{"formula": "bare m-HfO2(-111) surface", "case": "surface Hf atom (bonded to 5 O, and to C of the adsorbate; 1.0 Å below the adsorbate-free surface's top heavy atom) beside reacted CF2 (split into CF (on Hf and O) and F (on Hf)), at a coverage of 0.76/nm²", "xc": "r2SCAN ΔSCF on r2SCAN+rVV10 geometries", "remark": "its lab check passed, but had no case like this; its calibration, in a metal, may not carry over; other products may be lower; less sure for a transition metal in a compound", "core-level Hf 4f7/2 binding energy (from the vacuum level of the adsorbate-free surface, calibrated to one measured line) [eV]": 21.51}